Calculated properties

compound & symmetry & theory & remark & MgZn5Se4Te2–MgHg5Se4Te2 mixing energy (P31m endmembers as reference) [meV atom⁻¹] \\
\hline
MgZn2Hg3Se4Te2 & Cm, #8 & sX-LDA & doubtful: it includes the strain energy of another functional's geometry & -2.469 \\